hybrid DFT (HSE06) gives phosphorus substituting for arsenic (PAs) (site 3 of 3) in In2Al2As3Sb (space group Pmm2) (1/12 substitution) a calculated maximum gap around the Fermi energy of 1.052 eV and a calculated E_gap (HOMO-LUMO) of 1.052 eV. hybrid DFT (HSE06) predicts that a (100) slab of RhNi (space group I4_1/amd) (5.4 Å thin film) (remark: doubtful: it includes the strain energy of another functional's geometry) has an E_surf of 1.2 J/m2. hybrid DFT (HSE06) predicts that the (001) surface of Ta3Zn2N (space group P4132) (6.9 Å film) (remark: doubtful: the run may have ended in a false, metastable or unconverged electronic or spin state) has a work function of 4.1 eV. DFT (r2SCAN) gives neutral platinum on the titanium site (PtTi) in TiMo5PtAl (space group Pmm2) (32-atom supercell, elemental reference states) an E_form of 0.3 eV. hybrid DFT (HSE06) gives UReB4 (space group Cmmm) a D(E) averaged from about 0.4 eV below to about 0.4 eV above E_F of 0.406 states/eV per atom. MACE-MPA-0 (machine-learned potential) gives ScPt3Ga3 (space group R-3) an enthalpy of formation of -0.8 eV atom⁻¹. DFT (r2SCAN) gives bromine substituting for tellurium (BrTe) (next to 2 Cu and 2 Zr) in Cu2ZrTe3 (space group C2/m) (1/12 substitution) a D(E) averaged from about 0.4 eV below to about 0.4 eV above E_F of 0.245 states/eV per atom. DFT (r2SCAN) predicts that magnesium substituting for hafnium (MgHf) (15-fold site) in Hf3AlN (space group Cmcm) (1/18 substitution) has a substitutional energy of 1.7 eV. DFT (PBEsol) gives neutral gallium on the indium site (GaIn) (site 1 of 3) in In3Ga4As7 (space group P1) (28-atom supercell, elemental reference states) an E_form of -0.2 eV. DFT (r2SCAN) gives copper substituting for platinum (CuPt) in NbRuPt2 (space group P4/mmm) (dopant: Cu, 25%) a lattice parameter a of 3.807 Å, a lattice constant c of 4.083 Å, a ⟨d_NN⟩ (dopant site, 12-fold coordination) of 2.758 Å and a per-atom volume change ΔV/V_0 of -2.276 %. DFT (PBEsol) gives Fe4PtPd3 (space group Pmma) a D(E) averaged from about 0.4 eV below to about 0.4 eV above E_F of 0.794 states/eV per atom, a spin polarisation of the electronic states near the Fermi level of -51.58 % and a largest single-site spin moment (m_max) of 2.924 μB. DFT (r2SCAN) gives Ti5ZnAl2 (space group C2/m) a lattice parameter a of 5.660 Å, a cell length b of 5.660 Å and a lattice constant c of 8.496 Å. DFT (PBEsol) predicts that Sc substituting for Pd in L12 PdCu3 (space group Pm-3m) (1 in 8) has a substitutional energy of -0.1 eV. hybrid DFT (HSE06) predicts that a (110) slab of AgAl3 (space group P4/nmm) (4.1 Å thin film) has a work function of 4.5 eV. rev-vdW-DF2 predicts that a (10-10) slab of Ti2NbRu6Al3 (space group P-3m1) (11.1 Å thin film) has a D(E) averaged from about 0.2 eV below to about 0.2 eV above E_F of 0.459 states/eV per atom. r²SCAN+D3(BJ) predicts that a (100) slab of ScZrIn (space group I4mm) (6.6 Å thin film) has a D(E) averaged from about 0.2 eV below to about 0.2 eV above E_F of 1.248 states/eV per atom. hybrid DFT (HSE06) gives a (010) slab of In4GaAsSb4 (space group Imm2) (9.0 Å thin film) an E_vac − E_CBM of 3.8 eV. SG4 gives a (100) slab of Sc2Zn2Al (space group P4/mbm) (6.7 Å thin film) (remark: doubtful) a D(E) averaged from about 0.2 eV below to about 0.2 eV above E_F of 0.984 states/eV per atom. hybrid DFT (HSE06) predicts that a (11-20) slab of CoCuO3 (space group R-3) (7.2 Å thin film) (remark: doubtful) has a VBM depth below vacuum of 6.9 eV. DFT (r2SCAN) predicts that aluminum substituting for silicon (AlSi) in silicon monotelluride (SiTe) (space group R-3m) (1/14 substitution) (remark: doubtful: it includes the strain energy of another functional's geometry) has a substitutional energy of -0.8 eV. DFT (r2SCAN) gives the (11-20) surface of CuFeSb (space group R3m) (4.1 Å film) an average nearest-neighbor distance ⟨d_NN⟩ of 2.498 Å, a distance between the top and bottom atomic planes of the slab of 2.949 Å and a minimum interatomic distance of 2.412 Å. DFT (r2SCAN) predicts that titanium substituting for zirconium (TiZr) in ZrAuZn4 (space group P6/mmm) (1/6 substitution) has a lattice parameter a of 4.295 Å, a lattice constant c of 5.943 Å, a ⟨d_NN⟩ (dopant site, 14-fold coordination) of 2.871 Å and a per-atom volume change ΔV/V_0 of -0.923 %. PET-OMAD-S (machine-learned potential) predicts that KRb3AuBr2Cl (space group Pm) has a polycrystalline transverse sound velocity of 1.375 km s⁻¹ and a Debye temperature from elastic constants of 135.7 K. DFT (PBEsol) gives the (010) surface of PdTeSe (space group P21/m) (7.8 Å film) a calculated E_gap of 0.0 eV.